## the aqueous cleavage of the Ge-Ge bond of GeH2(GeH3)-GeH3 (a cluster model of germanium) by F⁻ with NH4⁺, 3 further explicit waters, etchant at 1 mol/L, its parts already together, direct path with no adduct
ωB97M-V/SMD//B3LYP-D4 results
remark: this method missed its lab check; ωB97M-V's barriers for Ge and SiGe are far above those from measured etch rates
in vacuo electronic energy contribution to the free energy of activation at 25 °C: 122.9 kJ/mol
solvation contribution to the Gibbs free energy of activation (implicit solvent, 25 °C): -11.5 kJ/mol
ZPE part of the Gibbs barrier (25 °C): -9.1 kJ/mol
finite-temperature enthalpy correction to the Gibbs free energy barrier (without ZPVE) at 25 °C: 1.3 kJ/mol
entropy term (-TΔS) of the free energy barrier at 25 °C: 50.6 kJ/mol

## Si-Si bond cleavage in SiH2(OH)-SiH2OH (a cluster model of silicon) by HF in aqueous solution, 3 extra explicit H2O, [etchant] = 1 M, associative pathway
ωB97M-V/SMD//B3LYP-D4 results
remark: this method missed its lab check
in vacuo electronic energy contribution to the free energy of activation at 25 °C: -6.4 kJ/mol
solvation contribution to the Gibbs free energy of activation (implicit solvent, 25 °C): 25.4 kJ/mol
ZPE part of the Gibbs barrier (25 °C): -3.4 kJ/mol
finite-temperature enthalpy correction to the Gibbs free energy barrier (without ZPVE) at 25 °C: 0.1 kJ/mol
entropy term (-TΔS) of the free energy barrier at 25 °C: 47.8 kJ/mol